Calculated properties

| Formula | Case | Theory | Remark | Result |
|---|---|---|---|---|
| N<sub>2</sub>H<sub>4</sub>(ads) → NH<sub>2</sub>NH(ads) + H(ads) on Ir(211) at a NH precoverage of 9.1 nm⁻² | surface cell area 1.09 nm² | optB88-vdW//rev-vdW-DF2 | the same calculation in rev-vdW-DF2 missed its lab check on clean surfaces' barriers; the layer rearranges into a higher form than its reference, and a lower one may exist | activation barrier relative to the adsorbed reactant 1.33 eV; reverse barrier height, E<sub>b</sub>,rev, from products at infinite separation on the surface 0.91 eV; E<sub>TS</sub>(covered) − E<sub>TS</sub>(clean), both relative to the gas phase 1.39 eV |
| the reaction CH3OH* → CH3O* + H* on Ru(10-15) precovered with 0.6 cymene per nm² | 1.69 nm² cell, cymene: p-cymene | rev-vdW-DF2 | this method missed its lab check on clean surfaces' barriers; the search may have missed a lower arrangement of the layer | activation barrier relative to the adsorbed reactant 0.53 eV; reverse barrier height, E<sub>b</sub>,rev, from products at infinite separation on the surface 1.55 eV |
| reaction Al(N(CH3)2)3I* → Al(N(CH3)2)2I* + N(CH3)2* on Al/Cu-terminated θ-CuAl2(101) | - | rev-vdW-DF2 | this method missed its lab check | activation barrier relative to the adsorbed reactant 0.13 eV |
| CH<sub>2</sub>CH(CH<sub>2</sub>)NH(ads) → CH<sub>2</sub>CH(CH<sub>2</sub>)N(ads) + H(ads) on Al-terminated NiAl(100) | - | optB88-vdW//rev-vdW-DF2 | the same calculation in rev-vdW-DF2 missed its lab check | activation barrier relative to the adsorbed reactant 1.71 eV |
| the reaction Al(acac)Cl* → AlCl* + acac* on Al/Ru-terminated RuAl(110) | acac: acetylacetonate | r²SCAN+rVV10//rev-vdW-DF2 | the same calculation in rev-vdW-DF2 missed its lab check; DFT didn't follow the whole path; the slab's lower magnetic state isn't used | activation barrier relative to the adsorbed reactant 0.84 eV |
| reaction SiCH2CHCH2* → CH2CHCH2* + Si* on Ni/Si-terminated NiSi(010) (axes b < a < c) | - | RPBE//rev-vdW-DF2 | the barrier may be too low, as DFT didn't follow the whole path | activation barrier relative to the adsorbed reactant 0.41 eV |
| the reaction Rh(acac)(cod)* → Rh(CH3C(O)CHC(CH2)O)(cod)* + H* on Rh(111) precovered with 15.9 Zn per nm² | 1.57 nm² cell, acac: acetylacetonate, cod: 1,5-cyclooctadiene | optB88-vdW//rev-vdW-DF2 | the same calculation in rev-vdW-DF2 missed its lab check on clean surfaces' barriers | activation barrier relative to the adsorbed reactant 1.38 eV; E<sub>a</sub>,app (from the gas-phase reactant) 0.30 eV |
| surface reaction Ti(CH<sub>3</sub>)Cl<sub>3</sub>* → TiCl<sub>3</sub>* + CH<sub>3</sub>* over Si-terminated C54-phase TiSi<sub>2</sub>(111) pre-covered by 8.8 Si atoms per square nanometre | surface cell area 1.36 nm² | rev-vdW-DF2 | this method missed its lab check on clean surfaces' barriers | activation barrier relative to the adsorbed reactant 0.21 eV; E<sub>a</sub>,app (from the gas-phase reactant) -0.27 eV; E<sub>TS</sub>(covered) − E<sub>TS</sub>(clean), both relative to the gas phase 0.68 eV |
| decomposition of adsorbed MoO<sub>2</sub>Br<sub>2</sub> to adsorbed MoOBr<sub>2</sub> and adsorbed O on silicon-terminated tetragonal MoSi<sub>2</sub>(112) with 16.9 extra silicon atoms preadsorbed per square nanometer | surface cell area 1.24 nm² | RPBE//rev-vdW-DF2 | the surface itself rearranges; the layer rearranges into a lower form than its reference; the layer has a lower arrangement that the search missed; the barrier may be too high, as the path starts above the reactants' lowest state; counts from the reactant's rearranged layer; the top may be too high, as its layer is in a higher form than the reactant's | activation barrier relative to the adsorbed reactant 0.68 eV |
| reaction Mo(CH2CHCH2)Cp(CO)2* → Mo(CH2CHCH)Cp(CO)2* + H* on Mo(110) precovered with 4.6 NH per nm² | surface cell area 1.75 nm² | r²SCAN+rVV10//rev-vdW-DF2 | the same calculation in rev-vdW-DF2 missed its lab check on clean surfaces' barriers; the barrier may be too high, as the path starts above the reactants' lowest state | activation barrier relative to the adsorbed reactant 1.25 eV; E<sub>a</sub>,app (from the gas-phase reactant) -4.00 eV; E<sub>TS</sub>(covered) − E<sub>TS</sub>(clean), both relative to the gas phase 0.83 eV |
| SiH<sub>3</sub>Cl(ads) → SiH<sub>2</sub>Cl(ads) + H(ads) on Mo<sub>3</sub>Si(110) (Si termination, O precoverage 17.0 nm⁻²) | surface cell area 1.35 nm² | optB88-vdW//rev-vdW-DF2 | the same calculation in rev-vdW-DF2 missed its lab check on clean surfaces' barriers; the surface itself rearranges; the layer rearranges into a lower form than its reference; it may split as it lands; the layer has a lower arrangement that the search missed; counts from the reactant's rearranged layer; the top may be too high, as its layer is in a higher form than the reactant's; the search may have missed a lower arrangement of the layer; may include a further rebuilding of the surface; only an estimate, as no saddle converged | activation barrier relative to the adsorbed reactant 4.34 eV |
| the reaction Si2H6* → SiH3SiH2* + H* on Co/Si-terminated CoSi(100) precovered with 1.3 iPr-amd per nm² | 1.56 nm² cell, iPr-amd: N,N'-diisopropylacetamidinate | r²SCAN+rVV10//rev-vdW-DF2 | the same calculation in rev-vdW-DF2 missed its lab check on clean surfaces' barriers; it may split as it lands; the slab's lower magnetic state isn't used | activation barrier relative to the adsorbed reactant 0.41 eV |
| the reaction Ti(N(CH3)2)2Cl2* → Ti(CH3NCH2)(N(CH3)2)Cl2* + H* on Al-terminated γ-TiAl(110) precovered with 5.8 C2H5 per nm² | 1.37 nm² cell | rev-vdW-DF2 | this method missed its lab check on clean surfaces' barriers; the surface itself rearranges; may include a further rebuilding of the surface | activation barrier relative to the adsorbed reactant 2.02 eV; E<sub>a</sub>,app (from the gas-phase reactant) 1.45 eV |
| the reaction AlH(CH3)* → AlH* + CH3* on Al-terminated D023-ZrAl3(110) | - | rev-vdW-DF2 | this method missed its lab check | activation barrier relative to the adsorbed reactant 0.54 eV |
| scission of surface-bound Hf(NH<sub>3</sub>)Br into surface-bound HfBr and NH<sub>3</sub> on the Hf/N termination of HfN(100) | - | rev-vdW-DF2 | this method missed its lab check | activation barrier relative to the adsorbed reactant 0.79 eV |